First-principles data

1. fluorite-type platinum dialuminide, (111) surface plane, 10.2 Å thick: RPBE near-Fermi-level density of states (DOS, window half-width ≈ 0.2 eV) 0.423 states/eV per atom
2. Cu2Sb-type MnAlGe (P4/nmm), (100) surface, 3.8 Å film: rVV10 near-Fermi-level density of states (DOS, window half-width ≈ 0.2 eV) 0.852 states/eV per atom, spin polarization around the Fermi energy -14.26 %, highest spin moment of any atom 2.673 μ_B
3. rhombohedral Co₂RhRu₂ (R3m, no. 160), (112̄0) surface plane, 7.8 Å thick: GGA-PBEsol near-Fermi-level density of states (DOS, window half-width ≈ 0.2 eV) 1.495 states/eV per atom, spin polarization around the Fermi energy -4.31 %, highest spin moment of any atom 1.648 μ_B
4. NiRu (P4/mmm), (110) surface, 9.0 Å film: r2SCAN meta-GGA near-Fermi-level density of states (DOS, window half-width ≈ 0.2 eV) 1.407 states/eV per atom
5. ThCr2Si2-type Rh₂BaAs₂ (I4/mmm, no. 139): DFT-LDA near-Fermi-level density of states (DOS, window half-width ≈ 0.2 eV) 0.645 states/eV per atom
6. orthorhombic ordered PdSi₀.₅Ge₀.₅ (Pmc2₁, no. 26), (010) surface plane, 6.2 Å thick: GGA-PBEsol near-Fermi-level density of states (DOS, window half-width ≈ 0.2 eV) 0.463 states/eV per atom
7. orthorhombic TaVO₄ (Cmmm, no. 65): GGA-PBEsol near-Fermi-level density of states (DOS, window half-width ≈ 0.2 eV) 0.518 states/eV per atom, spin polarization around the Fermi energy 96.42 %, highest spin moment of any atom 2.005 μ_B
8. orthorhombic NiFe₃B₂ (Fmm2, no. 42): DFT-LDA near-Fermi-level density of states (DOS, window half-width ≈ 0.2 eV) 0.858 states/eV per atom, spin polarization around the Fermi energy -21.22 %, highest spin moment of any atom 1.833 μ_B
9. monoclinic ordered HfTa₀.₅Nb₀.₅C₂ (C2/m, no. 12), (010) surface plane, 4.8 Å thick: GGA-PBE near-Fermi-level density of states (DOS, window half-width ≈ 0.2 eV) 0.563 states/eV per atom
10. cubic Mn3Ga (Fm-3m), (110) surface, 4.0 Å film: DFT-LDA (remark: not the ground state; doubtful: the cells may be in different spin or electronic states, so their differences needn't come from the stated change) near-Fermi-level density of states (DOS, window half-width ≈ 0.2 eV) 0.952 states/eV per atom
11. tetragonal Al₄Ba (I4/mmm, no. 139): GGA-PBEsol near-Fermi-level density of states (DOS, window half-width ≈ 0.2 eV) 0.272 states/eV per atom
12. L12 FePd₃, (111) surface plane, 6.6 Å thick: LDA (VWN) near-Fermi-level density of states (DOS, window half-width ≈ 0.2 eV) 0.972 states/eV per atom, spin polarization around the Fermi energy -48.12 %, highest spin moment of any atom 3.250 μ_B